We ran DFT-r2SCAN on near-interfacial V_O defect containing 2 added F atoms, a-Al2O3 on a-InGaZnO4 (z = 2.4 Å into amorphous InGaZnO4, with z = 0 at interface 1) (remark: one site in one model; a nearby site is lower; a lower state of another sort isn't counted; a lower structure may be missing; not checked against measurements) and found that its interstitial-F binding energy (positive if bound) relative to 2 separate F_i 6.3 Å into amorphous InGaZnO4, Fermi energy at the a-InGaZnO4 VBM is 2.46 eV.